## Ru(10-10) (clean surface), HfCl4 adsorbed, lateral cell area: 0.92 nm²
transition-state theory on rev-vdW-DF2//r²SCAN+rVV10 results
remark: this method missed its lab check on desorption; its electronic state is in doubt; r2SCAN+rVV10's magnetism here may be an artefact
Arrhenius E_des for intact molecular desorption at 250 °C: 3.83 eV
log10(k_des/s⁻¹) for molecular desorption at 150 °C: -28.1
log10(k_des/s⁻¹) for molecular desorption at 250 °C: -19.3
log10(k_des/s⁻¹) for molecular desorption at 350 °C: -13.4
log10(k_des/s⁻¹) for molecular desorption at 450 °C: -9.2

## NH2/NH-terminated amorphous Si3N4 (4.3 NH2/nm², 4.3 NH/nm²), methylsilane adsorbed, lateral cell area: 1.16 nm²
transition-state theory on optB88-vdW//r²SCAN+rVV10 results
remark: not checked against measurements; one patch of a glass that a learned potential made; the slab has a lower form
Arrhenius E_des for intact molecular desorption at 250 °C: 0.37 eV
log10(k_des/s⁻¹) for molecular desorption at 150 °C: 11.3
log10(k_des/s⁻¹) for molecular desorption at 250 °C: 12.2
log10(k_des/s⁻¹) for molecular desorption at 350 °C: 12.8
log10(k_des/s⁻¹) for molecular desorption at 450 °C: 13.1

## amorphous SiO2 surface with an OH density of 4.1 nm⁻², trimethylaluminium adsorbed on a full inhibitor layer of acetic acid (bound by AcOH + OH* → C2H3O2* + H2O; 3.4 per nm²), less one molecule per cell,, lateral cell area: 1.45 nm²
transition-state theory on ωB97M-V//r²SCAN+rVV10 results
remark: not checked against measurements; one patch of a glass that a learned potential made; the slab has a lower form; with estimated vibrations
Arrhenius E_des for intact molecular desorption at 250 °C: 1.08 eV
log10(k_des/s⁻¹) for molecular desorption at 150 °C: 5.7
log10(k_des/s⁻¹) for molecular desorption at 250 °C: 8.1
log10(k_des/s⁻¹) for molecular desorption at 350 °C: 9.8

## amorphous HfO2 surface with an OH density of 6.7 nm⁻², tetrakis(dimethylamido)hafnium adsorbed on a full inhibitor layer of methanesulfonic acid (bound by MeSO3H + OH* → CH3SO3* + H2O; 4.2 per nm²), less one molecule per cell,, lateral cell area: 1.19 nm²
transition-state theory on optB88-vdW//r²SCAN+rVV10 results
remark: not checked against measurements; one patch of a glass that a learned potential made; the reference layer relaxed to a lower form; with estimated vibrations
Arrhenius E_des for intact molecular desorption at 250 °C: 0.99 eV
log10(k_des/s⁻¹) for molecular desorption at 150 °C: 7.2
log10(k_des/s⁻¹) for molecular desorption at 250 °C: 9.5
log10(k_des/s⁻¹) for molecular desorption at 350 °C: 11.0